Calculated properties

Formula; Case; Method; Remark; Result
hydroxylated wurtzite ZnO(0001) (5.6 bridging OH/nm²); "surface Zn atom (bonded to 4 O; 1.3 Å below the adsorbate-free surface's top heavy atom; one of 2 alike) beside reacted HF (split into F (on Zn) and H (on O)), θ = 0.92 nm⁻²"; r²SCAN ΔSCF on r²SCAN+rVV10 geometries; "its lab check passed, but had no case like this; the slab has an unscreened polarization field; the slab's own field lowers the top's lines by roughly 0.2 eV against the substrate's; other products may be lower"; "Zn 2p3/2 binding energy shift relative to the substrate peak 0.65 eV; Zn 2p3/2 initial-state shift vs. the substrate line 0.40 eV"
H interstitial in amorphous Ga2O3; Ga-bound H in charge state 0, bond length 1.75 Å, min. H···O separation 2.03 Å; DFT (r2SCAN); a learned potential made the glass; Bader net charge on hydrogen -0.13 e
hydrogenated amorphous silicon carbide (SiC:H) with 42% H (modelled as Si40C44H60); one NH3 molecule, at one cell's bottleneck, centred 1.63 Å from the nearest atom of the undisturbed glass, closest contact H to H 1.65 Å, at the transition state; r²SCAN+rVV10; "the glass is a bond-switching model; a lower path may be missing"; "harmonic vibrational frequency of the guest's highest mode with the glass atoms frozen 3620 cm⁻¹; 2nd highest harmonic frequency of the guest (host atoms fixed) 3570 cm⁻¹; harmonic vibrational frequency of the guest's 3rd highest mode with the glass atoms frozen 3450 cm⁻¹; 4th highest harmonic frequency of the guest (host atoms fixed) 1630 cm⁻¹; 5th highest harmonic frequency of the guest (host atoms fixed) 1610 cm⁻¹; 6th highest harmonic frequency of the guest (host atoms fixed) 1020 cm⁻¹"
gaseous MoClBr4; name: tetrabromochloromolybdenum; ωB97M-V without VV10//ωB97X-D3(BJ); -; molecular dipole moment 1.54 D